Simulation summary

| crystal | symmetry | method | ħω_p [eV] | √⟨v_F²⟩ [×10⁵ m/s] | electrical resistivity times electron MFP [×10⁻¹⁶ Ω m²] | smallest principal plasma frequency [eV] | maximum plasma frequency [eV] | figure of merit ρλ along the optimal transport axis [×10⁻¹⁶ Ω m²] |
|---|---|---|---|---|---|---|---|---|
| CrNi2Rh5 | #139 | DFT-r2SCAN | 5.80 | 4.13 | 6.48 | 5.38 | 6.00 | 6.04 |
| Mn2Pd8Ga | #71 | DFT-r2SCAN | 3.85 | 4.46 | 16.0 | 3.56 | 4.10 | 15.0 |